Computed values

At the PBEsol ΔSCF on r²SCAN+rVV10 geometries level, a surface Zn atom (bonded to 4 O; 1.3 Å below the adsorbate-free surface's top heavy atom; one of 4 alike) beside reacted GaEt3 (split into C4H10Ga (on O) and C2H5 (on Zn)) on hydroxylated wz-ZnO(0001) (5.6 μ-OH nm⁻²) (adsorbate coverage of 0.92 per nm²) (remark: its lab check passed, but had no case like this; the slab has an unscreened polarization field; the slab's own field lowers the top's lines by roughly 0.2 eV against the substrate's; its calibration, in a metal, may not carry over; other products may be lower) shows an E_B(Zn 2p3/2) (adsorbate-free surface E_vac = 0, calibrated to one experimental line) of 1024.49 eV.